First-principles data

the reaction Rh(hfac)(CO)2* → Rh(CO)2* + hfac* on Rh(111) precovered with 11.4 Al per nm² (1.57 nm² cell, hfac: hexafluoroacetylacetonate) was studied in harmonic transition-state theory on rev-vdW-DF2 (remark: this method missed its lab check on clean surfaces' barriers; the surface itself rearranges; it may split as it lands; the layer has a lower arrangement that the search missed; the search may have missed a lower arrangement of the layer; may be too fast, as any rise to the separated fragments isn't counted), where its lg(k_fwd/s⁻¹) at 200 °C equals 7.4, its lg(k_fwd/s⁻¹) at 300 °C equals 8.4 and its lg(k_fwd/s⁻¹) at 400 °C equals 9.1.
the reaction N2O* → NO* + N* on Ir(111) precovered with 7.8 CO per nm² (1.03 nm² cell) was studied in harmonic transition-state theory on rev-vdW-DF2 (remark: this method missed its lab check on clean surfaces' barriers; the layer rearranges into a higher form than its reference, and a lower one may exist; the barrier may be too high, as the path starts above the reactants' lowest state), where its lg(k_fwd/s⁻¹) at 200 °C equals 7.1, its lg(k_fwd/s⁻¹) at 300 °C equals 8.2 and its lg(k_fwd/s⁻¹) at 400 °C equals 9.0.